Simulation summary

Crystal  Symmetry  Case  Theory  Result
zinc-blende BeS  -  (110) biaxial strain, ε = -0.75%  SevenNet-0+D3(BJ) (machine-learned potential)  energy relative to the unstrained cell 0.958 meV/atom; mean in-plane stress, positive in tension -1.472 GPa
AlCuNiTi  F-43m  (001) biaxial strain, ε = +1%  MACE-MPA-0 (machine-learned potential)  energy relative to the unstrained cell 1.139 meV/atom; mean in-plane stress, positive in tension 1.402 GPa
AlB2N3  P-4m2  (001) biaxial strain, ε = +0.5%  PET-OMAD-S (machine-learned potential)  energy relative to the unstrained cell 0.665 meV/atom; mean in-plane stress, positive in tension 2.926 GPa
Cs2GeF2Cl4  I4/mmm  (001) biaxial strain, ε = +1%  DFT (PBEsol)  energy relative to the unstrained cell 0.231 meV/atom; mean in-plane stress, positive in tension 0.130 GPa
cubic double perovskite NbAlSr2O6  -  +4.5% uniaxial deformation along [111]  r2SCAN+D3(BJ)+SOC  energy relative to the unstrained cell 21.98 meV/atom; uniaxial stress, positive in tension 13.17 GPa
Cu3AsS4  P-43m  (001) biaxial strain, ε = +0.8%  PET-OMAD-S (machine-learned potential)  energy relative to the unstrained cell 0.546 meV/atom; mean in-plane stress, positive in tension 0.604 GPa
ordered In0.25Al0.75Sb0.5As0.5  Cm  (010) biaxial strain, ε = -0.8%  PET-MAD-S 1.6+D3(BJ) (machine-learned potential)  energy relative to the unstrained cell 1.201 meV/atom; mean in-plane stress, positive in tension -0.911 GPa
TiLi2F6  P-31m  under +3.38% shear between [0001] and [1-100]  rev-vdW-DF2  energy relative to the unstrained cell 1.651 meV/atom; shear stress 1.542 GPa
Ba2AlNbO6  Fm-3m  -2.4% uniaxial strain along [111]  PET-OMat-S+D3(BJ) (machine-learned potential)  energy relative to the unstrained cell 7.131 meV/atom; uniaxial stress, positive in tension -7.457 GPa
ordered Cd0.2Hg0.8Se0.2Te0.8  R3m  biaxially strained by +4.5% in the (11-20) plane, cell otherwise fixed  SevenNet-l3i5 (machine-learned potential)  energy relative to the unstrained cell 32.17 meV/atom; mean in-plane stress, positive in tension 2.931 GPa
scheelite-type LuVO4  I41/a  -1.2% biaxial strain in the (110) plane  DFT (r2SCAN)  energy relative to the unstrained cell 2.469 meV/atom; mean in-plane stress, positive in tension -2.887 GPa
YAP (AlYO3)  -  (001) biaxial strain, ε = -0.8%  mBEEF  energy relative to the unstrained cell 1.739 meV/atom; mean in-plane stress, positive in tension -3.051 GPa
SiO2  C2  -1.6% biaxial strain in the (010) plane  Tersoff (force field)  energy relative to the unstrained cell 3.029 meV/atom; mean in-plane stress, positive in tension -1.857 GPa
WZ InP  -  (10-10) biaxial strain, ε = -4.5%  PET-OMAD-S (machine-learned potential)  energy relative to the unstrained cell 38.24 meV/atom; mean in-plane stress, positive in tension -5.465 GPa
ordered In0.6Ga0.4P0.8Sb0.2  R3m  (0001) biaxial strain, ε = +0.8%  PET-OMAD-S (machine-learned potential)  energy relative to the unstrained cell 1.209 meV/atom; mean in-plane stress, positive in tension 0.942 GPa
Au2Pt3  P-3m1  (11-20) biaxial strain, ε = +2%  EAM (force field)  energy relative to the unstrained cell 10.13 meV/atom; mean in-plane stress, positive in tension 4.995 GPa
MgPb3Se2Te2  R3m  (10-10) biaxial strain, ε = +1%  DFT (r2SCAN)  energy relative to the unstrained cell 1.297 meV/atom; mean in-plane stress, positive in tension 0.681 GPa
Sc3Sb2Se  Immm  -3.6% uniaxial strain along [100]  PET-OMAD-S (machine-learned potential)  energy relative to the unstrained cell 7.823 meV/atom; uniaxial stress, positive in tension -2.998 GPa
Si2SnGe  Cc  +1% uniaxial strain along [001]  SevenNet-0 (machine-learned potential)  energy relative to the unstrained cell 0.500 meV/atom; uniaxial stress, positive in tension 0.653 GPa
Pb3Sn2SeTe4  I4mm  +2.4% uniaxial strain along [100]  PET-OMAD-S (machine-learned potential)  energy relative to the unstrained cell 1.830 meV/atom; uniaxial stress, positive in tension 0.786 GPa
ordered In0.6Al0.4P0.6As0.4  Imm2  (001) biaxial strain, ε = +2%  DFT (PBEsol)  energy relative to the unstrained cell 5.481 meV/atom; mean in-plane stress, positive in tension 1.774 GPa
GaZn2PN4  I-4  biaxially strained by +3% in the (001) plane, cell otherwise fixed  DFT (r2SCAN)  energy relative to the unstrained cell 24.28 meV/atom; mean in-plane stress, positive in tension 11.45 GPa
AgY2NaSe4  P2/m  under uniaxial strain of -3% in the [010] direction, other dimensions fixed  DFT (r2SCAN)  energy relative to the unstrained cell 7.747 meV/atom; uniaxial stress, positive in tension -3.437 GPa
KAlSiO4  I-4  +3.6% biaxial strain in the (110) plane  DFT (r2SCAN)  energy relative to the unstrained cell 13.20 meV/atom; mean in-plane stress, positive in tension 3.688 GPa
ordered Mg0.25Zn0.75O  P3m1  +2.25% uniaxial deformation along [0001]  DFT (r2SCAN)  energy relative to the unstrained cell 2.520 meV/atom; uniaxial stress, positive in tension 3.369 GPa
RuMoVTa  P4mm  (100) biaxial strain, ε = +1%  PET-MAD-S 1.6 (machine-learned potential)  energy relative to the unstrained cell 4.021 meV/atom; mean in-plane stress, positive in tension 4.144 GPa
zinc-blende GaAs  F-43m  under +4.5% shear between [001] and [110]  DFT (r2SCAN)  energy relative to the unstrained cell 8.673 meV/atom; shear stress 2.712 GPa
Zn3Se2Te  Imm2  -1.5% biaxial strain in the (001) plane  DFT (r2SCAN)  energy relative to the unstrained cell 2.729 meV/atom; mean in-plane stress, positive in tension -1.207 GPa
D019 WCo3  P63/mmc  -3% uniaxial strain along [0001], other dimensions held  PET-OMat-S (machine-learned potential)  energy relative to the unstrained cell 17.07 meV/atom; uniaxial stress, positive in tension -16.52 GPa
HfPtSi  F-43m  +2% uniaxial strain along [001], other dimensions held  DFT (LDA)  energy relative to the unstrained cell 5.455 meV/atom; uniaxial stress, positive in tension 4.820 GPa
RbTlIn2Cl4  P2/m  +1.2% biaxial strain in the (010) plane  PET-OMAD-S (machine-learned potential)  energy relative to the unstrained cell 0.763 meV/atom; mean in-plane stress, positive in tension 0.308 GPa
ZrZnF6  R-3  +0.8% uniaxial deformation along [0001]  DFT (PBEsol)  energy relative to the unstrained cell 0.154 meV/atom; uniaxial stress, positive in tension 0.384 GPa